Compound	Symmetry	Case	Theory	Remark	Surface energy [J/m2]	measured
Rh₂LiAs(1 1 0) surface	Fm3̄m	d_slab = 8.3 Å	r2SCAN+rVV10	doubtful: it includes the strain energy of another functional's geometry	1.36	-
WTa(0 1 0) surface	Cmm2	d_slab = 9.2 Å	PBEsol	-	3.01	-
CuAl(1 1 0) surface	P4/mmm	d_slab = 6.0 Å	PBEsol	-	1.36	-
Al₄CuRu(1 0 1) surface	P4/mmm	d_slab = 6.7 Å	PBE	doubtful: it includes the strain energy of another functional's geometry	1.27	-
PtRuGeSi(0 0 1) surface	P2₁	d_slab = 9.9 Å	r2SCAN	-	1.61	-
Zn₄MgS₄Se(112̄0) surface	R3m	d_slab = 3.9 Å	PBE	-	0.28	-
GaCo₂As(1 0 0) surface	P2₁	d_slab = 9.3 Å	r2SCAN	doubtful: it includes the strain energy of another functional's geometry	1.78	-
orthorhombic tridymite (silica)	C222₁	(1 1 0) facet, d_slab = 4.4 Å	LDA	doubtful: it includes the strain energy of another functional's geometry	0.64	SiO2 (amorphous): mean surface energy 0.27 J/m² (surface enthalpy)
HgCd₂STe₂(0 1 0) surface	Imm2	d_slab = 6.7 Å	LDA	-	0.35	-
ferroelectric lithium niobate(112̄0) surface	R3c	d_slab = 5.1 Å	optB86b-vdW	doubtful: it includes the strain energy of another functional's geometry	1.10	-
titanium orthosilicate (TiSiO₄)	Pmn2₁	(1 0 0) facet, d_slab = 5.7 Å	SevenNet-l3i5 (machine-learned potential)	-	0.68	-
rock-salt HfN	Fm-3m	(001) surface, 11.2 Å film	r2SCAN	doubtful: it includes the strain energy of another functional's geometry	1.66	-
Hf₃C₂N(0 0 1) surface	I4/mmm	d_slab = 13.7 Å	PBEsol	-	2.02	-
layered hexagonal aluminum nitride(0001) surface	-	d_slab = 10.4 Å	PBE	-	0.76	-
anatase hafnium oxide(0 0 1) surface	I4₁/amd	d_slab = 5.3 Å	MACE-MPA-0 (machine-learned potential)	-	1.19	-
ordered Hf₀.₅Ti₀.₅O₂(1 0 0) surface	P4̄2₁m	d_slab = 9.5 Å	SevenNet-l3i5 (machine-learned potential)	-	0.87	-
Ba4HgCdSn2	R-3m	(10-10) surface, 8.7 Å film	PBEsol	doubtful: it includes the strain energy of another functional's geometry	0.58	-
HgGa(0 0 1) surface	P2₁3	d_slab = 5.7 Å	LDA	doubtful: it includes the strain energy of another functional's geometry	0.35	-
Mo₂W(0 0 1) surface	Fmmm	d_slab = 13.3 Å	EAM (force field)	-	2.06	-
V₄TiSi₃(1 0 1) surface	I4/mcm	d_slab = 4.2 Å	PET-OMAD-S (machine-learned potential)	-	2.27	-
ordered Ba₀.₅Sr₀.₅Cl₂(1 0 1) surface	P4/mmm	d_slab = 16.3 Å	PBE	doubtful: it includes the strain energy of another functional's geometry	0.12	-
WGeSi(1 1 0) surface	I4mm	d_slab = 7.0 Å	PBE	-	1.91	-
LiAgTa2Te6	C2/m	(010) surface, 7.3 Å film	PET-OMAD-S (machine-learned potential)	-	0.65	-
B20 cobalt monosilicide(0 0 1) surface	-	d_slab = 8.8 Å	LDA	-	2.36	-